First-principles data

Tl3BiSe4 (space group R-3m, no. 166) | r2SCAN+rVV10 | volume-normalized absorption cross section of a small nanosphere in water (400–700 nm) 7.2 μm²/μm³ | volume-normalized absorption cross section of a small nanosphere in water (700–1350 nm) 4.0 μm²/μm³
La2Bi7O14 (space group P1, no. 1) | r2SCAN meta-GGA | average net Bader charge per La atom 2.21 e | average net Bader charge per Bi atom 1.88 e | average net Bader charge per O atom -1.26 e
GaGeI (space group Cmcm, no. 63) | r2SCAN+rVV10 shifted to the HSE06 gap | computed absorption edge offset above Eg 0.08 eV | energy at which direct absorption first reaches 10 per micrometre 1.70 eV | α at 589 nm (direct transitions only) 14 per μm | ideal solar cell efficiency for a 0.5 μm thick absorber with direct absorption only 26.3 %
Hf5AlPb2 (space group I4/mcm, no. 140) | r2SCAN meta-GGA | nearest-neighbour Al–Al distance 2.78 angstrom | nearest-neighbour Hf–Hf distance 2.78 angstrom | Hf–Al nearest-neighbor distance 2.87 angstrom | Hf–Pb nearest-neighbor distance 2.94 angstrom
SrCrRhP2 (space group I-4m2) | r2SCAN meta-GGA | N_4d(EF) of Sr in states/(eV·Sr atom) 0.18 | N_3d(EF) of Cr in states/(eV·Cr atom) 0.43 | N_4d(EF) of Rh in states/(eV·Rh atom) 0.47 | N_3p(EF) of P in states/(eV·P atom) 0.24
Sr3Pd4Bi2Sb2 (space group P-3m1, no. 164) | r2SCAN+rVV10 (remark: metallic, and in good metals electrons carry most of the heat) | Pugh's ductility index (B/G) 2.56 | P-wave velocity VP 3.45 km s⁻¹ | sound velocity vT (shear mode) 1.75 km s⁻¹ | average elastic wave velocity vm 1.96 km s⁻¹ | Debye temperature TD 199 K | κph,min 0.45 W m-1 K-1
C28H20CoN8O12 (space group C2) | r2SCAN+rVV10 | C–H nearest-neighbor distance 1.08 angstrom | O–N nearest-neighbor distance 1.22 angstrom | C–O nearest-neighbor distance 1.26 angstrom | C–N nearest-neighbor distance 1.32 angstrom | nearest-neighbour C–C distance 1.37 angstrom | Co–N nearest-neighbor distance 2.03 angstrom
K2Na2CeO4 (space group C2/m) | r2SCAN meta-GGA | me* (DOS) 20 m0 | NC (300 K) 2.3e+21 cm⁻³ | energy offset of the second conduction band from the first 0.12 eV | hole effective mass mh* 9.7 m0 | hole DOS mass mdh 19 m0 | valence-band effective DOS at 300 K 2.1e+21 cm⁻³
YAg3Al2 (space group Cmmm, no. 65) | r2SCAN meta-GGA | dip position in the reflection spectrum 560 nm | dip reflectance 43 %
KCmS2 (space group R-3m, no. 166) | r2SCAN+rVV10 | S 3p-band center vs. VBM (occupied states) -1.64 eV
NpTe (space group Pm-3m, no. 221) | r2SCAN+rVV10 | mean atoms-in-molecules (AIM) basin volume for Np 24.3 Å3 | mean atoms-in-molecules (AIM) basin volume for Te 31.7 Å3
BaFe(SeO4)2 (space group P-1, no. 2) | r2SCAN+U | Pugh's ductility index (B/G) 1.87 | P-wave velocity VP 4.37 km s⁻¹ | sound velocity vT (shear mode) 2.44 km s⁻¹ | average elastic wave velocity vm 2.72 km s⁻¹ | Debye temperature TD 336 K | κph,min 0.89 W m-1 K-1
Eu3SnI8 (space group R-3m) | r2SCAN+rVV10 | computed minimum direct band gap 0.27 eV | computed band gap including spin-orbit coupling 0.09 eV
LuPtIn (space group P-62m) | r2SCAN meta-GGA | average net Bader charge per Lu atom 1.70 e | average net Bader charge per Pt atom -1.83 e | average net Bader charge per In atom 0.13 e
CaYF5 (space group C2/c, no. 15) | r2SCAN meta-GGA | E(VB) − E(VB−1) 0.16 eV
K2PbCuF8 (space group P-1, no. 2) | HSE06 hybrid DFT | computed minimum direct band gap 4.17 eV | computed band gap including spin-orbit coupling 3.91 eV
C7H6O4S (space group P2_1/c, no. 14) | r2SCAN+rVV10 | electron effective mass me* along the b direction 3.6 m0 | electron effective mass along a direction 10° from [101] 5.1 m0 | me* at 24° from c 10 m0
Ag5Sn2Te7 (space group C2, no. 5) | r2SCAN+rVV10 | DOS at the Fermi level (SOC included) 0.33 per eV per atom
Sr2Ni2Sn2N (space group C2/m) | r2SCAN meta-GGA | plasma energy 3.54 eV | Fermi-surface rms average of vF 4.78 ×10⁵ m/s | ρλ 19.7 ×10⁻¹⁶ Ω m² | plasma frequency along the direction where it is lowest 2.12 eV | Drude plasma energy (maximum over directions) 4.10 eV | best-axis ρλ 15.1 ×10⁻¹⁶ Ω m²
SrCa2Pt7B2 (space group R-3m) | r2SCAN meta-GGA | plasma energy 2.98 eV | Fermi-surface rms average of vF 5.38 ×10⁵ m/s | ρλ 32.2 ×10⁻¹⁶ Ω m² | plasma frequency along the direction where it is lowest 2.52 eV | Drude plasma energy (maximum over directions) 3.72 eV | best-axis ρλ 23.1 ×10⁻¹⁶ Ω m²
YScCu2Ga2 (space group P-3m1) | r2SCAN meta-GGA | average net Bader charge per Y atom 1.72 e | average net Bader charge per Sc atom 1.54 e | average net Bader charge per Cu atom -0.85 e | average net Bader charge per Ga atom -0.78 e
NaInOSe (space group Pmc2_1, no. 26) | r2SCAN shifted to the HSE06 gap | static index of refraction (electronic only) 2.03 | high-frequency dielectric constant 4.11 | index of refraction n for 589 nm light 2.14 | Δn(λ → ∞) 0.187 | birefringence at 589 nm 0.231 | Abbe number Vd 10
BaAg2Te2 (space group P-3m1, no. 164) | r2SCAN+rVV10 | computed band-gap energy 1.40 eV
Mg2Al (space group Cmcm) | r2SCAN meta-GGA | ΔEf 0.03 eV/atom